Relaxed structures from a DFT study of these cases:
- a Ga vacancy with added H near the interface of amorphous HfO2 on amorphous InGaZnO4
- a Ga vacancy near the interface of amorphous HfO2 on amorphous InGaZnO4

They can include metastable forms and reference structures, such as a clean host or a free molecule. Learned potentials proposed many of the starting structures, and made any amorphous part.

A periodic cell (Ga19HHf40In20O160Zn20, charge +3, net moment 1 μB), relaxed in r2SCAN:
260
Lattice="11 0 0 0 11 0 0 0 26.3517" pbc="T T T"
O 8.007 1.189 0.032
O 6.115 8.502 0.143
In 1.755 9.399 0.299
O 4.428 5.83 0.402
O 5.273 0.21 0.48
Ga 0.801 4.424 0.685
O 10.279 5.626 0.739
O 3.479 8.355 0.689
In 9.676 2.129 0.981
Zn 5.257 2.159 1.043
O 0.184 7.978 1.192
O 7.687 9.902 1.513
Zn 6.925 7.5 1.617
O 7.149 5.458 1.662
In 4.92 9.678 1.831
In 1.898 1.112 1.909
O 0.701 2.884 1.933
O 0.777 10.316 1.922
O 1.783 5.459 1.955
In 9.698 9.539 1.952
Zn 7.321 0.709 2.075
Ga 8.989 5.553 2.127
O 3.639 2.271 2.207
In 3.647 6.639 2.171
O 6.62 2.482 2.428
O 8.682 7.456 2.409
O 9.198 3.725 2.612
Ga 0.677 6.871 2.602
O 9.299 0.891 2.717
O 5.307 7.826 2.812
O 3.266 10.589 2.769
Zn 2.912 3.898 2.861
Zn 6.183 4.267 2.963
O 2.077 7.855 3.236
O 5.853 10.966 3.394
O 4.48 4.952 3.463
O 10.412 5.978 3.632
Ga 1.794 9.706 3.583
Zn 4.28 1.114 3.722
In 0.032 3.88 3.762
Zn 8.185 2.518 3.941
O 10.241 9.248 3.997
O 1.236 0.642 4.123
O 1.906 4.063 4.525
In 10.199 0.327 4.63
In 9.008 7.572 4.609
In 5.692 7.313 4.79
Ga 6.8 10.444 4.847
O 7.365 6.047 4.944
O 7.228 8.717 4.965
O 6.762 3.279 5.092
O 10.106 2.687 5.163
O 8.162 0.676 5.262
O 3.775 6.619 5.273
O 2.441 9.564 5.34
O 3.742 1.981 5.425
In 3.558 4.545 5.64
In 2.066 0.62 6.091
Ga 2.952 8.002 6.127
Zn 5.482 2.134 6.15
Ga 7.095 4.707 6.187
O 5.847 0.087 6.316
O 0.041 10.605 6.489
O 9.75 7.458 6.583
O 4.736 8.424 6.774
Ga 10.602 3.121 6.901
Zn 0.199 8.7 6.944
O 5.418 4.959 7.018
Ga 7.751 0.945 7.103
O 1.714 7.489 7.346
O 0.99 1.952 7.432
Ga 4.766 10.134 7.471
O 8.265 4.805 7.604
O 10.951 4.807 7.576
O 9.218 2.131 7.697
O 2.966 4.381 7.683
Zn 5.434 6.904 7.737
O 6.528 2.178 7.793
Ga 9.58 6.099 7.772
O 3.026 10.664 7.79
O 8.425 10.507 8.013
Zn 1.611 5.727 8.203
In 10.403 0.368 8.338
Zn 2.199 2.802 8.667
O 7.067 7.251 8.69
Ga 4.66 4.33 8.785
O 0.389 9.434 8.948
In 8.012 3.26 9.104
O 5.599 10.317 9.072
In 7.38 9.202 9.242
O 4.45 6.192 9.301
Ga 2.195 9.922 9.308
O 4.094 2.63 9.361
Zn 5.584 1.277 9.515
O 9.9 6.802 9.535
O 6.249 4.364 9.998
O 3.375 8.715 10.087
O 10.004 1.094 10.168
O 1.871 5.761 10.199
Ga 10.484 8.479 10.267
O 7.243 1.794 10.408
O 1.396 2.884 10.43
O 2.016 0.256 10.486
In 6.249 6.446 10.527
Ga 3.213 6.923 10.541
O 8.896 9.329 10.765
O 9 3.975 10.883
Ga 9.431 5.738 11.012
O 6.15 8.59 11.074
Ga 4.671 9.791 11.156
O 4.862 0.614 11.289
Zn 0.532 1.189 11.296
In 3.23 1.861 11.335
In 8.565 0.552 11.515
Ga 1.399 4.413 11.497
O 0.668 8.223 11.643
Zn 6.717 3.204 11.709
O 7.925 6.513 11.813
H 1.075 9.054 11.926
O 4.373 6.475 12.031
O 3.163 3.883 12.142
O 10.942 5.688 12.072
In 7.703 8.572 12.6
O 3.89 9.344 12.768
O 10.392 0.788 12.89
In 9.572 3.238 12.912
O 0.61 3.328 12.909
O 7.355 10.585 12.912
O 7.847 2.127 13.01
O 2.392 1.082 13.146
Ga 4.299 4.896 13.07
O 6.075 4.247 13.256
Zn 4.623 7.8 13.517
O 9.539 8.352 13.616
Hf 10.674 6.755 13.813
O 9.073 5.055 13.911
Zn 7.271 5.854 13.859
Zn 10.164 10.186 14.002
Zn 2.954 10.406 13.962
O 6.561 7.658 14.149
O 1.657 5.649 14.276
Hf 1.152 2.003 14.36
Hf 7.101 0.829 14.521
O 1.178 7.961 14.55
O 0.986 9.392 14.576
O 4.403 5.058 14.899
O 5.304 1.78 15.202
O 10.266 2.763 15.164
O 8.701 10.912 15.32
O 4.249 7.677 15.386
Hf 5.854 3.686 15.526
O 5.977 10.388 15.512
O 0.428 0.551 15.637
O 1.917 5.707 15.571
O 2.288 2.862 15.659
O 10.328 6.153 15.741
O 7.786 2.534 15.756
Hf 9.275 4.395 15.929
O 7.229 5.19 15.934
O 2.988 10.715 15.857
Hf 5.95 8.484 16.161
Hf 9.639 1.238 16.446
Hf 3.848 6.11 16.601
Hf 1.179 9.932 16.723
Hf 4.652 0.439 16.766
O 7.752 8.011 16.888
O 4.705 4.041 17.169
O 10.847 8.338 17.182
O 0.25 4.206 17.254
Hf 0.654 6.474 17.266
O 2.449 7.702 17.286
Hf 2.169 3.329 17.533
O 5.405 6.926 17.54
O 4.913 9.589 17.738
O 10.442 10.726 17.739
O 8.865 4.775 17.825
Hf 7.298 6.051 17.99
O 6.003 1.289 18.104
O 3.557 1.863 18.116
O 9.447 2.095 18.243
O 2.418 5.314 18.152
Hf 9.101 8.912 18.155
O 2.278 10.341 18.341
O 8.05 10.564 18.669
O 1.164 2.215 18.855
Hf 3.449 8.591 18.919
Hf 5.35 3.105 19.079
Hf 10.319 3.818 19.126
O 10.908 6.111 19.143
O 6.348 4.838 19.151
O 8.387 7.251 19.21
Hf 9.871 0.546 19.639
Hf 2.681 0.863 19.742
O 1.605 8.085 19.759
Hf 6.635 0.453 19.945
O 3.846 6.862 20.038
O 10.014 9.214 19.986
O 7.027 2.471 20.199
Hf 1.753 6.073 20.255
O 4.71 1.368 20.402
O 8.953 4.728 20.358
O 3.501 9.941 20.49
O 0.732 0.212 20.599
O 0.802 4.243 20.639
O 9.998 2.337 20.669
O 4.338 3.911 20.67
Hf 9.447 6.606 20.87
O 8.392 0.315 21.061
Hf 0.693 9.242 21.161
O 2.451 2.047 21.441
O 6.191 10 21.429
Hf 7.759 3.694 21.66
Hf 4.606 5.747 21.671
O 0.266 7.085 21.691
O 8.165 7.845 21.846
Hf 0.587 2.514 21.861
O 6.574 5.327 22.037
O 2.546 5.959 22.092
Hf 4.292 2.434 22.313
Hf 4.319 9.455 22.332
Hf 8.081 9.787 22.394
O 2.23 8.823 22.547
O 8.958 5.538 22.718
O 5.114 7.523 22.74
O 10.219 9.55 22.657
O 6.334 2.577 22.848
O 4.199 0.378 22.884
O 8.94 2.911 23.151
O 4.219 4.356 23.185
O 0.647 0.958 23.449
Hf 7.3 6.785 23.44
O 0.568 3.575 23.54
Hf 1.598 7.101 23.454
O 8.622 0.151 24.017
O 7.235 8.838 24.052
O 3.338 2.236 24.327
Hf 9.747 4.515 24.323
Hf 10.512 10.525 24.436
Hf 7.521 2.042 24.462
O 0.148 6.14 24.541
O 4.11 9.397 24.525
O 6.223 0.45 24.587
O 3.03 6.482 24.676
O 5.904 6.024 24.783
O 0.712 8.732 24.926
Hf 4.227 0.392 24.952
Hf 1.269 2.15 24.996
O 8.572 6.498 25.069
Hf 3.961 4.453 25.175
O 8.133 3.802 25.36
Hf 4.635 7.549 25.367
O 5.481 3.261 25.831
Hf 10.197 7.364 25.827
Hf 7.35 10.121 25.778
O 10.697 3.347 25.881
O 9.351 9.318 25.887
O 10.937 0.826 25.979
O 2.228 3.827 26.007
O 2.467 0.458 26.142
Zn 6.743 4.868 26.204

A periodic cell (Ga19HHf40In20O160Zn20, charge +1, net moment 1 μB), relaxed in r2SCAN:
260
Lattice="11 0 0 0 11 0 0 0 26.3517" pbc="T T T"
O 7.954 1.102 0.035
O 6.013 8.47 0.111
In 1.649 9.41 0.292
O 4.316 5.781 0.367
O 5.153 0.204 0.469
O 3.376 8.363 0.645
Ga 0.772 4.353 0.73
O 10.268 5.591 0.785
In 9.62 2.072 0.992
Zn 5.129 2.116 1.073
O 0.107 7.971 1.22
O 7.646 9.833 1.49
Zn 6.841 7.486 1.6
O 7.114 5.463 1.651
In 4.818 9.675 1.801
Zn 7.238 0.678 1.997
In 1.878 1.11 1.995
O 0.615 2.812 1.959
O 1.724 5.419 1.985
In 9.643 9.512 1.964
O 0.719 10.321 1.955
Ga 8.939 5.544 2.143
In 3.542 6.665 2.069
O 3.609 2.274 2.347
O 6.623 2.534 2.269
O 8.607 7.448 2.41
O 9.152 3.713 2.601
Ga 0.601 6.83 2.621
O 9.171 0.905 2.775
O 5.199 7.841 2.765
O 3.222 10.584 2.849
Zn 6.122 4.254 2.927
Zn 2.973 3.959 2.985
O 1.997 7.846 3.218
O 5.854 10.998 3.271
O 4.503 5.13 3.368
O 10.321 5.949 3.639
Ga 1.743 9.68 3.623
Zn 8.104 2.462 3.816
In 10.939 3.845 3.784
Zn 4.243 1.054 3.869
O 10.09 9.265 4.019
O 1.175 0.591 4.187
O 1.809 4.022 4.514
In 8.805 7.605 4.583
In 10.12 0.284 4.71
In 5.425 7.1 4.691
Ga 6.634 10.372 4.803
O 7.205 5.978 4.851
O 6.673 3.171 4.961
O 6.958 8.617 4.966
O 10.028 2.522 5.126
O 3.5 6.468 5.333
O 8.05 0.456 5.405
O 2.353 9.499 5.38
O 3.622 2.177 5.542
O 5.236 0.049 5.824
In 3.257 4.433 5.892
In 2.017 0.574 6.146
Zn 5.448 2.048 6.133
Ga 6.957 4.603 6.056
Ga 2.786 7.913 6.189
O 9.611 7.528 6.5
O 0.008 10.667 6.646
O 4.617 8.28 6.731
Ga 10.591 3.068 6.81
O 10.989 4.82 6.968
O 5.31 4.884 6.957
Zn 0.003 8.768 7.126
Ga 7.971 0.907 7.207
Ga 4.7 10.04 7.257
O 8.207 4.717 7.381
Ga 9.557 5.974 7.445
O 1.005 1.995 7.492
O 1.555 7.617 7.48
O 6.62 2.074 7.656
Zn 5.565 6.898 7.672
O 9.301 2.173 7.822
O 3.037 10.636 7.795
O 2.773 4.568 7.931
O 8.68 10.584 8.239
Zn 1.253 5.87 8.326
O 5.925 10.382 8.517
In 10.593 0.567 8.614
Zn 2.197 2.826 8.744
O 7.18 7.22 8.658
Ga 4.633 4.385 8.763
O 4.156 2.592 9.114
In 7.922 3.388 9.065
O 10.299 6.346 9.07
O 4.508 6.294 9.205
In 7.47 9.181 9.183
Zn 5.617 1.193 9.273
O 0.416 9.614 9.266
Ga 2.251 10.067 9.369
O 6.218 4.447 9.869
O 1.944 0.622 10.244
O 3.358 8.859 10.213
O 7.123 1.904 10.363
O 1.833 6.14 10.366
Ga 3.388 7.044 10.442
O 10.093 1.332 10.493
In 6.37 6.455 10.53
O 1.713 3.141 10.605
O 9.003 4.212 10.64
Ga 9.636 5.983 10.721
O 8.796 9.579 10.836
O 4.902 0.396 10.957
H 0.651 7.21 10.986
O 6.214 8.661 10.991
Ga 10.647 9.372 10.959
In 3.422 1.801 11.184
In 8.382 0.669 11.42
O 10.838 7.592 11.403
Ga 4.693 9.676 11.372
Ga 1.51 4.681 11.478
O 8.158 6.694 11.625
Zn 0.645 1.194 11.687
Zn 6.452 3.115 11.822
O 4.502 6.507 11.873
O 4.536 3.256 12.067
O 10.873 5.252 12.107
O 0.127 10.419 12.342
In 9.613 3.524 12.551
In 7.851 8.693 12.599
Ga 4.283 4.92 12.821
O 8.053 2.233 12.935
O 3.965 9.332 12.986
O 0.345 2.548 13.135
O 2.424 4.494 13.08
O 7.674 10.702 13.147
O 2.759 1.154 13.224
O 1.73 7.126 13.219
O 6.229 4.576 13.271
Zn 7.448 6.022 13.71
Zn 4.786 7.749 13.666
Hf 10.688 6.634 13.76
O 9.679 8.275 13.783
O 9.151 5.109 13.938
O 6.676 7.708 13.918
Hf 2.12 2.729 14.127
Zn 10.645 9.993 14.137
Zn 3.048 10.423 14.265
O 1.598 7.314 14.529
O 4.33 5.655 14.614
Hf 7.83 0.988 14.701
O 6.275 2.304 15.219
O 1.302 10.053 15.193
O 9.615 0.221 15.27
Hf 5.625 4.194 15.256
O 3.758 2.917 15.532
O 9.069 2.646 15.574
O 4.425 8.092 15.564
O 10.498 6.066 15.727
O 7.193 5.341 15.841
O 1.187 2.263 15.867
O 6.614 10.857 15.905
Hf 9.12 4.572 16.049
O 4.039 10.707 15.974
O 2.069 5.183 16.21
Hf 4.938 1.347 16.475
Hf 3.712 6.435 16.458
Hf 10.454 1.505 16.634
Hf 5.658 9.229 16.665
O 7.284 8.034 17.035
Hf 1.117 9.482 17.034
O 5.013 4.803 17.148
O 10.87 4.095 17.332
O 2.219 7.677 17.261
O 10.614 8.095 17.287
Hf 2.096 3.409 17.375
Hf 0.629 6.24 17.403
O 10.655 10.745 17.716
O 8.374 4.713 17.915
Hf 6.778 6.104 18.005
O 4.842 7.359 17.959
O 6.06 1.612 18.101
O 3.625 2.276 18.121
O 9.36 1.962 18.246
Hf 8.874 8.693 18.206
O 2.402 10.304 18.286
O 1.112 2.114 18.613
O 5.192 9.935 18.551
O 7.997 10.443 18.594
O 2.139 5.121 18.681
Hf 5.273 3.265 19.234
Hf 9.952 3.739 19.219
O 10.614 5.989 19.221
O 8.105 7.144 19.24
Hf 3.544 8.595 19.151
Hf 9.695 0.398 19.596
Hf 2.594 0.899 19.648
O 5.898 5.23 19.576
Hf 6.375 0.292 19.788
O 1.659 7.866 19.787
O 9.981 9.095 19.91
O 4.579 1.353 20.335
O 6.846 2.546 20.277
O 8.679 4.682 20.441
Hf 1.369 5.799 20.419
O 0.585 0.188 20.547
O 3.079 10.03 20.641
O 9.793 2.178 20.666
O 4.294 7.648 20.724
O 4.161 3.88 20.796
O 0.427 4.066 20.772
O 8.154 0.204 20.945
Hf 9.235 6.56 20.916
Hf 0.728 9.19 21.099
O 2.292 2.022 21.378
O 6.022 9.953 21.46
Hf 4.641 5.762 21.626
O 0.095 7.018 21.727
Hf 7.594 3.624 21.798
Hf 0.396 2.256 21.886
O 7.999 7.808 21.872
O 2.538 5.984 22.01
O 6.491 5.28 22.228
Hf 4.136 2.382 22.344
Hf 4.195 9.306 22.31
Hf 7.931 9.769 22.377
O 2.074 8.742 22.607
O 10.127 9.554 22.56
O 8.884 5.495 22.789
O 4.092 0.311 22.856
O 6.187 2.51 22.928
O 5.066 7.433 23.121
O 8.84 2.806 23.191
O 4.138 4.339 23.212
O 0.616 0.822 23.459
O 0.45 3.414 23.539
Hf 1.509 7.017 23.463
Hf 7.229 6.747 23.573
O 8.538 0.105 23.989
O 7.223 8.793 24.085
O 3.235 2.175 24.304
Hf 9.698 4.412 24.336
Hf 10.415 10.417 24.389
Hf 7.406 1.966 24.52
O 3.973 9.353 24.505
O 6.145 0.342 24.588
O 0.073 6.038 24.556
O 2.917 6.404 24.689
Hf 4.142 0.319 24.913
O 5.89 5.902 24.892
O 0.63 8.641 24.921
Hf 1.189 2.069 25.023
Hf 3.91 4.387 25.183
O 8.51 6.453 25.164
Hf 4.566 7.472 25.289
O 8.099 3.713 25.403
O 5.426 3.153 25.812
Hf 7.3 10.034 25.776
O 10.829 0.743 25.943
O 10.651 3.294 25.918
Hf 10.156 7.292 25.855
O 9.297 9.248 25.866
O 2.174 3.73 26.031
O 2.39 0.453 26.168
Zn 6.704 4.748 26.262

A periodic cell (Ga19HHf40In20O160Zn20), relaxed in r2SCAN:
260
Lattice="11 0 0 0 11 0 0 0 26.3517" pbc="T T T"
O 7.943 1.088 0.032
O 6.027 8.425 0.114
In 1.663 9.361 0.298
O 4.359 5.732 0.372
O 5.184 0.152 0.46
O 3.396 8.318 0.647
Ga 0.793 4.337 0.709
O 10.283 5.573 0.806
In 9.628 2.048 0.97
Zn 5.176 2.081 1.03
O 0.107 7.947 1.225
O 7.643 9.797 1.499
Zn 6.869 7.447 1.595
O 7.131 5.412 1.657
In 4.852 9.624 1.797
O 0.653 2.79 1.946
Zn 7.26 0.635 2.015
In 1.898 1.072 1.951
O 1.744 5.386 1.99
In 9.648 9.48 1.976
O 0.743 10.28 1.965
In 3.576 6.617 2.067
Ga 8.955 5.507 2.158
O 3.627 2.257 2.287
O 6.611 2.465 2.319
O 8.617 7.402 2.443
O 9.169 3.671 2.609
Ga 0.622 6.806 2.615
O 9.222 0.855 2.739
O 5.231 7.792 2.774
O 3.256 10.563 2.816
Zn 2.998 3.916 2.99
Zn 6.157 4.205 2.95
O 2.026 7.814 3.212
O 5.86 10.944 3.304
O 4.535 5.079 3.4
Ga 1.805 9.653 3.617
In 10.995 3.82 3.748
O 10.359 5.918 3.653
Zn 4.29 1.066 3.797
Zn 8.143 2.411 3.843
O 10.102 9.221 4.036
O 1.23 0.56 4.175
O 1.854 4.014 4.542
In 8.858 7.543 4.63
In 10.18 0.26 4.673
In 5.5 7.047 4.694
Ga 6.672 10.327 4.821
O 7.281 5.934 4.923
O 6.742 3.154 5.003
O 7.01 8.575 4.979
O 10.125 2.518 5.114
O 8.096 0.485 5.3
O 3.575 6.47 5.347
O 2.433 9.479 5.374
O 3.684 2.109 5.472
In 3.332 4.435 5.894
O 5.389 0.002 5.962
In 2.097 0.562 6.127
Zn 5.477 2.017 6.144
Ga 7.053 4.551 6.142
Ga 2.856 7.905 6.219
O 9.658 7.47 6.569
O 0.086 10.602 6.589
Ga 10.679 3.08 6.8
O 4.653 8.268 6.8
O 5.37 4.846 6.966
Ga 7.979 0.928 7.108
Zn 0.074 8.713 7.064
O 0.02 4.815 7.167
Ga 4.745 10.017 7.363
O 1.074 1.973 7.475
O 8.288 4.659 7.486
O 1.597 7.576 7.479
Ga 9.567 5.984 7.63
O 6.645 2.04 7.67
O 9.334 2.14 7.694
Zn 5.596 6.847 7.671
O 3.062 10.654 7.821
O 2.846 4.563 7.924
O 8.662 10.525 8.054
Zn 1.333 5.851 8.405
In 10.579 0.476 8.473
O 7.264 7.168 8.578
Zn 2.238 2.856 8.745
O 5.879 10.287 8.721
Ga 4.76 4.306 8.79
O 4.187 2.552 9.075
In 7.554 9.13 9.114
In 8.177 3.263 9.184
Zn 5.703 1.203 9.302
O 4.614 6.203 9.254
O 10.301 6.335 9.287
O 0.458 9.629 9.31
Ga 2.284 10.084 9.407
O 6.416 4.385 9.802
O 3.469 8.815 10.053
O 10.07 1.453 10.198
O 1.998 0.549 10.434
O 7.242 1.825 10.378
O 1.928 6.104 10.402
In 6.476 6.384 10.469
Ga 3.482 7.018 10.457
O 1.698 3.16 10.621
O 8.872 9.493 10.742
Ga 9.676 5.785 10.902
O 6.257 8.556 10.924
O 4.959 0.466 10.979
O 9.071 4.051 10.964
Ga 10.719 9.468 11.031
In 3.463 1.829 11.245
H 0.921 7.398 11.229
Ga 4.807 9.706 11.158
In 8.585 0.642 11.444
Zn 0.553 1.515 11.456
Ga 1.542 4.689 11.586
O 8.21 6.666 11.606
Zn 6.569 3.117 11.785
O 4.64 3.412 11.769
O 0.442 7.99 11.845
O 4.562 6.511 11.926
O 0.004 5.486 12.256
O 10.581 10.839 12.273
In 7.85 8.613 12.499
O 3.93 9.382 12.728
Ga 4.424 4.88 12.844
O 7.326 10.602 12.866
O 8.03 2.128 12.983
O 0.387 2.656 13.093
In 9.535 3.575 13.074
O 2.546 4.447 13.137
O 2.904 1.26 13.276
O 6.327 4.491 13.335
Zn 4.855 7.902 13.465
O 9.589 8.439 13.746
Zn 7.391 6.056 13.899
Hf 10.884 6.969 13.874
O 9.243 5.449 14.018
O 6.673 7.785 13.978
Zn 10.355 10.183 14.09
Zn 3.245 10.43 14.119
Hf 2.091 2.727 14.228
O 1.915 7.266 14.446
Hf 7.317 0.757 14.465
O 4.45 5.6 14.655
O 1.268 8.586 14.708
O 6.04 2.187 15.159
O 8.993 0.269 15.283
O 9.396 3.004 15.327
O 4.324 8.497 15.307
O 0.57 10.978 15.309
Hf 5.656 4.125 15.409
O 3.671 3.028 15.633
O 6.024 10.721 15.698
O 10.662 6.332 15.818
O 7.244 5.34 15.858
O 1.075 2.479 15.974
Hf 3.503 6.788 15.987
O 3.206 10.966 15.953
Hf 9.298 4.808 16.094
Hf 10.331 1.401 16.334
O 2.147 5.346 16.371
Hf 4.627 1.258 16.475
Hf 5.81 8.925 16.629
Hf 1.225 9.784 16.784
O 7.501 7.949 16.956
O 5.024 7.001 17.345
O 2.356 7.943 17.304
O 5.548 4.156 17.4
O 10.97 4.386 17.42
O 10.773 8.326 17.355
Hf 2.005 3.558 17.463
Hf 0.748 6.487 17.577
O 10.692 10.859 17.726
O 8.465 4.712 17.924
Hf 6.8 5.963 18.041
O 5.846 1.342 18.065
O 9.436 2.033 18.084
O 3.49 2.255 18.148
Hf 8.96 8.673 18.235
O 5.152 9.646 18.417
O 2.295 10.429 18.358
O 7.987 10.411 18.511
O 2.142 5.223 18.823
O 1.074 2.407 18.905
Hf 3.382 8.689 19.149
Hf 5.243 3.164 19.186
Hf 9.996 3.764 19.166
O 10.59 6.099 19.295
O 8.085 7.141 19.253
Hf 9.675 0.471 19.483
Hf 2.493 1.014 19.674
O 5.811 5.277 19.651
Hf 6.346 0.207 19.75
O 1.552 7.859 19.783
O 9.945 9.123 19.962
O 6.852 2.448 20.171
O 4.524 1.286 20.342
O 8.657 4.676 20.419
Hf 1.333 5.81 20.529
O 0.499 0.249 20.57
O 9.695 2.21 20.611
O 4.252 7.624 20.6
O 2.988 10.01 20.649
O 4.151 3.816 20.778
O 8.123 0.162 20.881
O 0.318 4.133 20.898
Hf 9.225 6.54 20.916
Hf 0.677 9.22 21.113
O 5.99 9.903 21.413
O 2.243 2.025 21.484
Hf 4.679 5.722 21.525
Hf 7.608 3.533 21.706
O 0.077 7.054 21.808
Hf 0.313 2.258 21.864
O 7.981 7.802 21.869
O 2.572 6.007 22.051
O 6.514 5.212 22.211
Hf 4.126 2.348 22.327
Hf 4.175 9.257 22.282
Hf 7.929 9.76 22.35
O 2.059 8.749 22.619
O 10.102 9.552 22.585
O 8.9 5.507 22.801
O 4.076 0.255 22.851
O 6.204 2.45 22.874
O 8.851 2.781 23.15
O 5.075 7.399 23.057
O 4.15 4.295 23.189
O 0.57 0.816 23.46
Hf 7.226 6.715 23.538
Hf 1.513 7.03 23.487
O 0.445 3.39 23.551
O 8.524 0.098 23.988
O 7.207 8.783 24.074
O 3.252 2.136 24.319
Hf 9.709 4.391 24.302
Hf 10.397 10.409 24.405
Hf 7.394 1.957 24.498
O 3.986 9.299 24.491
O 6.138 0.33 24.576
O 0.079 6.017 24.58
O 2.926 6.38 24.715
Hf 4.141 0.272 24.894
O 5.883 5.867 24.86
O 0.622 8.624 24.933
Hf 1.193 2.055 25
Hf 3.935 4.354 25.151
O 8.487 6.452 25.177
Hf 4.58 7.437 25.271
O 8.114 3.695 25.375
O 5.472 3.12 25.777
Hf 7.286 10.016 25.767
O 10.659 3.284 25.92
Hf 10.143 7.265 25.859
O 9.289 9.236 25.879
O 10.843 0.734 25.958
O 2.188 3.717 26.006
O 2.4 0.396 26.159
Zn 6.726 4.748 26.242
